Calculated properties

Crystal; Space group; Functional; Electronic density of states near the Fermi level (within about 0.4 eV) [states/eV per atom]
HfV3Ga2N2; P3m1, no. 156; HSEsol; 0.437